Computed values

At the rev-vdW-DF2 level, WOF4_ad on the Si termination of tetragonal WSi2(112) already bearing I adatoms at an areal density of 5.6 nm⁻² (lateral cell area: 1.24 nm²) (remark: the surface itself rearranges; the layer has a lower arrangement that the search missed; may include a further rebuilding of the surface) shows a longest intra-adsorbate W-F bond length of 1.88 angstrom and a r(W–O) within the adsorbate of 1.69 angstrom.